Computed values

Q: What does DFT-PBEsol give for the (010) surface plane of WSnS₃Te (Imm2) (film 8.7 angstroms in thickness)?
A: The ionization potential is 4.79 eV.

Task: estimate the DFT-r2SCAN result for the (112̄0) surface plane of ordered Cd₀.₂₅Hg₀.₇₅Te (R3m) (film 4.6 angstroms in thickness).
Answer: ionization potential 5.30 eV

Task: estimate the DFT-HSE06 result for a neutral Mo vacancy in a sheet of HfMo2O8 (33-atom cell) (remark: doubtful).
Answer: ionization potential 8.98 eV

Task: estimate the DFT (LDA) result for the (100) surface plane of Cd₂OSe (Cmc2₁) (film 5.6 angstroms in thickness).
Answer: ionization potential 5.40 eV

Task: estimate the r2SCAN+D4 result for the (11-20) surface of MgS2 (R-3m) (5.9 Å film).
Answer: ionization potential 5.00 eV

Task: estimate the DFT-r2SCAN result for a sheet of Ag₂CdP₂S₆.
Answer: ionization potential 6.34 eV

Task: estimate the DFT-PBEsol result for the (100) surface plane of MgZn₂Te₃ (I4̄m2) (film 6.5 angstroms in thickness).
Answer: ionization potential 5.30 eV

Task: estimate the MS0 result for the (112̄0) surface plane of Pb₃Sn₂S₂Se₃ (R3m) (film 8.4 angstroms in thickness) (remark: doubtful: the cells may differ in a second way, such as a distortion that only some of them made, so their differences needn't come from the stated change).
Answer: ionization potential 4.56 eV

Q: What does r2SCAN+D3(BJ)-ATM+SOC give for a sheet of LaHCl₂ (R3m) (1-layer)?
A: The ionization potential is 7.92 eV.

Task: estimate the DFT (LDA) result for the (112̄0) surface plane of Cd₂In₂O₅ (R3m) (film 3.5 angstroms in thickness).
Answer: ionization potential 6.13 eV

Task: estimate the DFT-r2SCAN result for the (010) surface plane of ordered Mg₀.₅Cd₀.₂₅Zn₀.₂₅S (Cm) (film 6.0 angstroms in thickness).
Answer: ionization potential 6.42 eV

Task: estimate the DFT-r2SCAN result for the (11-20) surface of HfTi2SiC4 (P3m1) (5.0 Å film).
Answer: ionization potential 3.93 eV

Q: What does HSE12 give for As substituting for S in a sheet of SnSSe (1 in 12)?
A: The ionization potential is 6.81 eV.

Q: What does DFT-r2SCAN give for the (001) surface plane of KSbF₆ (potassium hexafluoroantimonate) (Fm3̄m) (film 4.5 angstroms in thickness)?
A: The ionization potential is 9.91 eV.

Task: estimate the HSE06+D3 result for a sheet of ordered ScSBr₀.₅I₀.₅ (Pmm2) (1-layer) (remark: doubtful).
Answer: ionization potential 6.85 eV

Task: estimate the DFT-HSE06 result for the (100) surface of BeAg2SnS4 (I-42m) (10.5 Å film).
Answer: ionization potential 5.90 eV

Q: What does DFT-r2SCAN give for the (010) surface plane of ScIn₃S₆ (P2₁/m) (film 3.8 angstroms in thickness)?
A: The ionization potential is 6.68 eV.

Q: What does PBEsol+D3(BJ) give for a sheet of BiSbSeTe₂ (R3m) (layer count 2) (remark: doubtful)?
A: The ionization potential is 5.02 eV.

Task: estimate the DFT-r2SCAN result for the (110) surface plane of BaCaZnAs₂ (Cmc2₁) (film 12.5 angstroms in thickness).
Answer: ionization potential 2.94 eV

Task: estimate the DFT-r2SCAN result for the (100) surface plane of BaSrPtO₃ (C2/m) (film 12.9 angstroms in thickness).
Answer: ionization potential 2.22 eV

Task: estimate the rev-vdW-DF2 result for the (112̄0) surface plane of InAl₂PSb₂ (P3m1) (film 10.7 angstroms in thickness).
Answer: ionization potential 4.98 eV

Q: What does HSE12 give for a sheet of HfSe₂ (hafnium diselenide) (R3̄m) (1-layer)?
A: The ionization potential is 6.29 eV.

Q: What does PBEsol+D3(BJ) give for the (010) surface of InAlTe3 (P21/c) (12.2 Å film)?
A: The ionization potential is 5.43 eV.

Task: estimate the HSEsol result for a (001) film of GeO2 (about 10 Å thick).
Answer: ionization potential 8.90 eV